DFT results

crystal; case; theory; remark; ⁷¹Ga quadrupole coupling constant (C_Q) [MHz]; η (EFG)
low-density a-InGaZnO4 (ρ = 5.24 g/cm³); "Ga atom (bonded to 4 O; 3.46 Å from the defect) at an O vacancy holding two H (charge +2; as one H on metal and a hydroxyl; the missing O was bonded to 2 In and 2 Zn; nearest metals Zn at 1.9 Å, Zn at 2.0 Å, In at 2.3 Å, In at 2.7 Å and Ga at 3.5 Å)"; r2SCAN; "such values missed their lab check; a learned potential made the glass"; 16.6; 0.12